SiI3 adsorbed on Mo(110) by optB88-vdW//rev-vdW-DF2 (remark: the same calculation in rev-vdW-DF2 missed its lab check; some starts fell apart, so it may be short-lived) -> formation energy relative to HI(g), SiH4(g) and H2(g) -4.63 eV
surface-hydroxylated m-HfO2(-111) (2.3 OH_t and 2.3 OH_br per nm²), Hf atom (in C2H6HfN; bonded to N, and to 4 O of the surface) of the adsorbed product of the step O-H* + (O)2Hf(NMe2)2* → (O)3Hf(NMe2)* + HNMe2 (earlier: Hf(NMe2)4 binds at O-H and loses NMe2 as HNMe2, then the grafted group loses NMe2 as HNMe2 to another O-H), θ = 0.76 nm⁻² by PBEsol ΔSCF on r2SCAN+rVV10 geometries (remark: its lab check passed, but had no case like this; its calibration, in a metal, may not carry over; the product may have lower forms; less sure for a transition metal in a compound) -> binding energy E_b of the hafnium 4f7/2 level with respect to the vacuum level of the surface without adsorbates (calibrated to one measured line) 19.95 eV
amorphous InGaZnO4, O atom (bonded to 2 Ga and 2 Zn; to 3 Ga and 1 Zn without the defect; 1.83 Å from the defect) at an O vacancy (charge +2; the missing O was bonded to 2 Ga and 1 Zn; nearest metals Zn at 1.6 Å, Ga at 2.3 Å, Ga at 2.3 Å, Ga at 2.6 Å and Ga at 3.2 Å) by r2SCAN meta-GGA (remark: such values missed their lab check; a learned potential made the glass) -> electric quadrupole coupling constant C_Q of the O-17 nucleus -1.02 MHz, electric field gradient asymmetry parameter 0.88
a-SiO2 slab with 4.1 surface OH per nm², reaction O-H* + Hf(MeCp)2Me(OMe) → O-Hf(MeCp)2(OMe)* + CH4 (Hf(MeCp)2Me(OMe) = methoxo(methyl)bis(methylcyclopentadienyl)hafnium) at a full inhibitor layer of bis(dimethylamino)dimethylsilane (bound by SiMe2(NMe2)2 + H* → SiC4H12N* + C2H7N; 2.1 per nm²), 1.45 nm² periodic slab, gas held at 10 Pa by transition-state theory on ωB97M-V//r2SCAN+rVV10 (remark: not checked against measurements; one patch of a glass that a learned potential made; the slab has a lower form; with estimated vibrations) -> lg(r_net / s⁻¹) per site, competing pathways excluded, T = 150 °C -9.3, lg(r_net / s⁻¹) per site, competing pathways excluded, T = 250 °C -8.0, lg(r_net / s⁻¹) per site, competing pathways excluded, T = 350 °C -7.0
Si-I, substitutional Sb dopant adjacent to a single vacancy, charge 0, spin 1/2, about Cs symmetry, nucleus: Sb with 3 Si at 2.57 to 2.59 Å, part of the defect, 3.58 Å from the atom with the most spin by DD-PBE0 on HSE06 geometries (remark: the ground state is unsure; the isotropic part lacks core polarization) -> ¹²¹Sb Fermi contact hyperfine constant 388 MHz, b(¹²¹Sb) (hyperfine convention A∥ = a + 2b) -8.03 MHz
SiF3CH3_ads on tungsten (110) by detailed balance with unit sticking on rev-vdW-DF2 (remark: this method missed its lab check on binding energies) -> log10 of the desorption rate constant in s⁻¹ at 200 °C 12.7, log10 of the desorption rate constant in s⁻¹ at 300 °C 13.0, log10 of the desorption rate constant in s⁻¹ at 400 °C 13.3
C diffusion along the (10-12)[1-210] symmetric tilt grain boundary in hcp Ru by RPBE (remark: the same calculation in r2SCAN missed its lab check) -> [1-210] diffusion activation energy, migration plus any defect formation 0.77 eV, [10-1-1] diffusion activation energy, migration plus any defect formation 1.94 eV, change in diffusion activation energy from bulk to boundary (direction of lowest activation energy) -0.63 eV, Q_gb,min − Q_bulk + E_seg -1.33 eV
gas-phase reaction TiCl3(StBu) → TiCl3(SH) + Me2C=CH2 by transition-state theory on r2SCAN-D4//ωB97M-V (remark: not checked against measurements; a lower saddle may have been missed) -> log10 of the high-pressure-limit rate constant in s⁻¹ at 200 °C -1.0, log10 of the high-pressure-limit rate constant in s⁻¹ at 300 °C 1.6, log10 of the high-pressure-limit rate constant in s⁻¹ at 400 °C 3.4